Computed values

formula  space group  case  method  result
Ba2CaAl2As4  C2/m  C on As's site, site 4i at 0.21 0 0.18  DD-RSH-CAM  (-/0) charge transition level above the VBM 0.04 eV; (-/0) charge transition level below the CBM 0.87 eV
baddeleyite-type hafnium(IV) oxide  -  point defect As_{Hf}  DD-RSH-CAM  (-/+) charge transition level above the VBM 2.97 eV; (-/+) charge transition level below the CBM 3.89 eV